First-principles data

formula	case	functional	remark	result
substrate-free HfO₂ film with a thickness of 6 cation layers, cut parallel to the (100) plane of the polar Pca21 crystal	polar axis c, with 1 NH3 taken up on each face per 25 Å² cell	r2SCAN+rVV10	not checked against measurements; sensitive to the arrangement of H	interlayer relaxation between cation layers 1 and 2 relative to the bulk (numbered from the surface with the higher vacuum level) 0.1 %; interlayer relaxation between cation layers 2 and 3 relative to the bulk (numbered from the surface with the higher vacuum level) 0.5 %; interlayer relaxation between cation layers 3 and 4 relative to the bulk (numbered from the surface with the higher vacuum level) 0.4 %; interlayer relaxation between cation layers 4 and 5 relative to the bulk (numbered from the surface with the higher vacuum level) 0.7 %; interlayer relaxation between cation layers 5 and 6 relative to the bulk (numbered from the surface with the higher vacuum level) 1.3 %
free-standing (112) slab of tetragonal (P42/nmc) ZrO₂ with 8 cation layers	indexed on a 3.6 × 3.6 × 5.2 Å cell, at -3% biaxial strain, bare	r2SCAN+rVV10	this method missed its lab check; it may have no barrier to the lower form; only metastable	percent change in the distance between cation planes 1 and 2 with respect to the bulk (counting inward from each surface and averaging the two) -13.3 %; percent change in the distance between cation planes 2 and 3 with respect to the bulk (counting inward from each surface and averaging the two) 4.4 %; percent change in the distance between cation planes 3 and 4 with respect to the bulk (counting inward from each surface and averaging the two) 1.0 %; percent change in the distance between cation planes 4 and 5 with respect to the bulk (counting inward from each surface and averaging the two) -2.6 %